Computed values

1. TiMoCo [P3m1]: mBEEF (remark: doubtful: it includes the strain energy of another functional's geometry) energy of formation 0.19 eV per atom